LAK on r²SCAN geometries run on a-InGaZnO4 (low density, 5.24 g/cc), In atom (bonded to 6 O; 3.39 Å from the defect) at interstitial H (charge +1; as a hydroxyl; nearest metals Ga at 2.4 Å, Zn at 2.4 Å, In at 3.1 Å, Ga at 3.3 Å and Ga at 3.3 Å) (remark: such values missed their lab check, which had only other elements; a learned potential made the glass) finished: ¹¹⁵In quadrupole coupling C_Q (eQV_zz/h) = 184 MHz